TiWMn2 [P4/mmm]
functional: DFT-r2SCAN
unscreened Drude ħω_p: 4.59 eV
lowest bulk plasmon energy: 11.25 eV
αs (opaque sample): 40 %
visible light transmission (VLT) through a 10 nm film: 8 %
hyperbolic window width: 0.00 eV
average imaginary part of the interband relative permittivity (800–2500 nm): 18

hexagonal Al2BaNi3 [P6/mmm, #191]
functional: DFT-r2SCAN
unscreened Drude ħω_p: 4.37 eV
minimum Drude plasma frequency over polarization directions: 2.62 eV
lowest bulk plasmon energy: 11.09 eV
LSPR quality factor −ε′/ε″ (λ = 633 nm): 0.79
αs (opaque sample): 38 %
visible light transmission (VLT) through a 10 nm film: 45 %

orthorhombic Mg6Pd2Sn [Immm, #71]
functional: DFT-r2SCAN
unscreened Drude ħω_p: 4.25 eV
minimum Drude plasma frequency over polarization directions: 3.92 eV
lowest bulk plasmon energy: 10.05 eV
LSPR quality factor −ε′/ε″ (λ = 633 nm): 0.98
αs (opaque sample): 25 %
visible light transmission (VLT) through a 10 nm film: 25 %

HfNi4Cu [F-43m]
functional: DFT-r2SCAN
unscreened Drude ħω_p: 3.91 eV
lowest bulk plasmon energy: 9.77 eV
LSPR quality factor −ε′/ε″ (λ = 633 nm): 0.55
αs (opaque sample): 36 %
visible light transmission (VLT) through a 10 nm film: 25 %
average imaginary part of the interband relative permittivity (800–2500 nm): 59

Mg4Au5Ga [P4/mmm]
functional: DFT-r2SCAN
unscreened Drude ħω_p: 7.57 eV
minimum Drude plasma frequency over polarization directions: 7.14 eV
LSPR quality factor −ε′/ε″ (λ = 633 nm): 1.7
αs (opaque sample): 16 %
visible light transmission (VLT) through a 10 nm film: 20 %
hyperbolic window width: 0.00 eV

Y2Mg [Cmcm]
functional: DFT-r2SCAN
unscreened Drude ħω_p: 2.64 eV
minimum Drude plasma frequency over polarization directions: 2.45 eV
lowest bulk plasmon energy: 11.45 eV
LSPR quality factor −ε′/ε″ (λ = 633 nm): 0.05
αs (opaque sample): 43 %
visible light transmission (VLT) through a 10 nm film: 25 %

orthorhombic CaCu2In [Pnma, #62]
functional: DFT-r2SCAN
unscreened Drude ħω_p: 3.64 eV
minimum Drude plasma frequency over polarization directions: 3.24 eV
lowest bulk plasmon energy: 11.22 eV
LSPR quality factor −ε′/ε″ (λ = 633 nm): 0.62
αs (opaque sample): 34 %
visible light transmission (VLT) through a 10 nm film: 27 %

monoclinic Au8Cu2Mg [C2/m, #12]
functional: DFT-r2SCAN
unscreened Drude ħω_p: 7.25 eV
minimum Drude plasma frequency over polarization directions: 6.97 eV
LSPR quality factor −ε′/ε″ (λ = 633 nm): 1.8
αs (opaque sample): 22 %
visible light transmission (VLT) through a 10 nm film: 45 %
hyperbolic window width: 0.00 eV

LaGa2Al6 [P4/mmm]
functional: DFT-r2SCAN
unscreened Drude ħω_p: 6.04 eV
minimum Drude plasma frequency over polarization directions: 4.68 eV
lowest bulk plasmon energy: 14.47 eV
LSPR quality factor −ε′/ε″ (λ = 633 nm): 0.55
αs (opaque sample): 25 %
visible light transmission (VLT) through a 10 nm film: 9 %

orthorhombic Ir6VW5 [Immm, #71]
functional: DFT-r2SCAN
unscreened Drude ħω_p: 6.92 eV
minimum Drude plasma frequency over polarization directions: 6.40 eV
lowest bulk plasmon energy: 9.23 eV
αs (opaque sample): 38 %
visible light transmission (VLT) through a 10 nm film: 14 %
hyperbolic window width: 0.00 eV

tetragonal PdRhZnZr [I-4m2, #119]
functional: DFT-r2SCAN
unscreened Drude ħω_p: 4.73 eV
minimum Drude plasma frequency over polarization directions: 2.84 eV
lowest bulk plasmon energy: 13.83 eV
αs (opaque sample): 43 %
visible light transmission (VLT) through a 10 nm film: 22 %
hyperbolic window width: 0.28 eV

tetragonal Au6GaMg2 [P4_2/mnm, #136]
functional: DFT-r2SCAN
unscreened Drude ħω_p: 5.85 eV
minimum Drude plasma frequency over polarization directions: 5.32 eV
LSPR quality factor −ε′/ε″ (λ = 633 nm): 1.6
αs (opaque sample): 21 %
visible light transmission (VLT) through a 10 nm film: 28 %
hyperbolic window width: 0.00 eV

La2SnBi4 [I4/mmm]
functional: r2SCAN+rVV10
unscreened Drude ħω_p: 5.44 eV
minimum Drude plasma frequency over polarization directions: 3.91 eV
lowest bulk plasmon energy: 12.64 eV
LSPR quality factor −ε′/ε″ (λ = 633 nm): 0.23
αs (opaque sample): 34 %
visible light transmission (VLT) through a 10 nm film: 27 %

monoclinic GeZnZr2 [P2_1/m, #11]
functional: DFT-r2SCAN
unscreened Drude ħω_p: 3.79 eV
minimum Drude plasma frequency over polarization directions: 2.42 eV
lowest bulk plasmon energy: 16.28 eV
αs (opaque sample): 51 %
visible light transmission (VLT) through a 10 nm film: 31 %
hyperbolic window width: 0.00 eV

orthorhombic BV2 [Fddd, #70]
functional: DFT-r2SCAN
unscreened Drude ħω_p: 3.22 eV
minimum Drude plasma frequency over polarization directions: 1.87 eV
lowest bulk plasmon energy: 22.80 eV
αs (opaque sample): 41 %
visible light transmission (VLT) through a 10 nm film: 15 %
hyperbolic window width: 0.00 eV

monoclinic ordered Hf0.5Ti0.5Pd2 [C2/m, #12]
functional: DFT-r2SCAN
unscreened Drude ħω_p: 4.36 eV
minimum Drude plasma frequency over polarization directions: 3.70 eV
lowest bulk plasmon energy: 10.91 eV
αs (opaque sample): 49 %
visible light transmission (VLT) through a 10 nm film: 26 %
hyperbolic window width: 0.00 eV

Mg6Zn5Ga [Cmmm]
functional: DFT-r2SCAN
unscreened Drude ħω_p: 8.19 eV
minimum Drude plasma frequency over polarization directions: 8.11 eV
lowest bulk plasmon energy: 12.06 eV
LSPR quality factor −ε′/ε″ (λ = 633 nm): 3.4
αs (opaque sample): 13 %
visible light transmission (VLT) through a 10 nm film: 27 %

tetragonal Ga4Ge3Sr2Zn [P-4m2, #115]
functional: DFT-r2SCAN
unscreened Drude ħω_p: 5.12 eV
minimum Drude plasma frequency over polarization directions: 1.24 eV
lowest bulk plasmon energy: 13.29 eV
LSPR quality factor −ε′/ε″ (λ = 633 nm): 0.00
αs (opaque sample): 37 %
visible light transmission (VLT) through a 10 nm film: 18 %

Sr3Cu4Zn4 [Immm]
functional: DFT-r2SCAN
unscreened Drude ħω_p: 4.85 eV
minimum Drude plasma frequency over polarization directions: 4.58 eV
lowest bulk plasmon energy: 10.82 eV
LSPR quality factor −ε′/ε″ (λ = 633 nm): 1.3
αs (opaque sample): 27 %
visible light transmission (VLT) through a 10 nm film: 38 %

hexagonal CrSb2Sc6 [P-62m, #189]
functional: DFT-r2SCAN
unscreened Drude ħω_p: 1.54 eV
minimum Drude plasma frequency over polarization directions: 1.17 eV
lowest bulk plasmon energy: 14.62 eV
αs (opaque sample): 53 %
visible light transmission (VLT) through a 10 nm film: 34 %
hyperbolic window width: 0.00 eV

rhombohedral LaNi2Zn [R-3m, #166]
functional: DFT-r2SCAN
unscreened Drude ħω_p: 3.91 eV
minimum Drude plasma frequency over polarization directions: 2.75 eV
lowest bulk plasmon energy: 12.25 eV
LSPR quality factor −ε′/ε″ (λ = 633 nm): 0.11
αs (opaque sample): 39 %
visible light transmission (VLT) through a 10 nm film: 24 %

rhombohedral Mg4Pd5Sb4 [R3m, #160]
functional: DFT-r2SCAN
unscreened Drude ħω_p: 4.76 eV
minimum Drude plasma frequency over polarization directions: 3.55 eV
lowest bulk plasmon energy: 1.98 eV
above-plasmon transparency window width: 0.00 eV
LSPR quality factor −ε′/ε″ (λ = 633 nm): 0.27
αs (opaque sample): 41 %

monoclinic Cs2FHg [C2/m, #12]
functional: r2SCAN+rVV10
unscreened Drude ħω_p: 2.35 eV
minimum Drude plasma frequency over polarization directions: 0.44 eV
lowest bulk plasmon energy: 2.20 eV
above-plasmon transparency window width: 0.39 eV
αs (opaque sample): 69 %
visible light transmission (VLT) through a 10 nm film: 83 %

orthorhombic In2Pt3Sb [Cmcm, #63]
functional: DFT-r2SCAN
unscreened Drude ħω_p: 5.56 eV
minimum Drude plasma frequency over polarization directions: 4.96 eV
lowest bulk plasmon energy: 13.36 eV
LSPR quality factor −ε′/ε″ (λ = 633 nm): 0.54
αs (opaque sample): 35 %
visible light transmission (VLT) through a 10 nm film: 36 %

rhombohedral AlMgY4Zn2 [R-3m, #166]
functional: DFT-r2SCAN
unscreened Drude ħω_p: 3.55 eV
minimum Drude plasma frequency over polarization directions: 3.46 eV
lowest bulk plasmon energy: 12.63 eV
αs (opaque sample): 48 %
visible light transmission (VLT) through a 10 nm film: 22 %
hyperbolic window width: 0.00 eV

hexagonal Ge2MnZr6 [P-62m, #189]
functional: DFT-r2SCAN
unscreened Drude ħω_p: 2.52 eV
minimum Drude plasma frequency over polarization directions: 1.93 eV
lowest bulk plasmon energy: 16.99 eV
LSPR quality factor −ε′/ε″ (λ = 633 nm): 0.02
αs (opaque sample): 43 %
visible light transmission (VLT) through a 10 nm film: 25 %

Ba2Mg6Zn3 [P-62m]
functional: DFT-r2SCAN
unscreened Drude ħω_p: 3.84 eV
minimum Drude plasma frequency over polarization directions: 3.17 eV
lowest bulk plasmon energy: 9.48 eV
LSPR quality factor −ε′/ε″ (λ = 633 nm): 1.4
αs (opaque sample): 27 %
visible light transmission (VLT) through a 10 nm film: 39 %

YPt6Cu6 [Immm]
functional: DFT-r2SCAN
unscreened Drude ħω_p: 4.02 eV
minimum Drude plasma frequency over polarization directions: 3.53 eV
LSPR quality factor −ε′/ε″ (λ = 633 nm): 0.29
αs (opaque sample): 35 %
visible light transmission (VLT) through a 10 nm film: 21 %
hyperbolic window width: 0.00 eV

eta-carbide CNi2W4
functional: DFT-r2SCAN
unscreened Drude ħω_p: 3.66 eV
αs (opaque sample): 42 %
visible light transmission (VLT) through a 10 nm film: 17 %
average imaginary part of the interband relative permittivity (800–2500 nm): 40

orthorhombic Co3Ni3V2 [Pmmm, #47]
functional: DFT-r2SCAN
unscreened Drude ħω_p: 3.30 eV
minimum Drude plasma frequency over polarization directions: 2.95 eV
lowest bulk plasmon energy: 11.30 eV
LSPR quality factor −ε′/ε″ (λ = 633 nm): 0.14
αs (opaque sample): 33 %
visible light transmission (VLT) through a 10 nm film: 9 %

tetragonal As2CuHo [P4/nmm, #129]
functional: DFT-r2SCAN
unscreened Drude ħω_p: 5.38 eV
minimum Drude plasma frequency over polarization directions: 1.27 eV
lowest bulk plasmon energy: 17.31 eV
αs (opaque sample): 46 %
visible light transmission (VLT) through a 10 nm film: 37 %
hyperbolic window width: 0.96 eV

cubic Mn2NiSi [F-43m, #216]
functional: DFT-r2SCAN
unscreened Drude ħω_p: 3.64 eV
lowest bulk plasmon energy: 17.75 eV
αs (opaque sample): 50 %
visible light transmission (VLT) through a 10 nm film: 28 %
average imaginary part of the interband relative permittivity (800–2500 nm): 27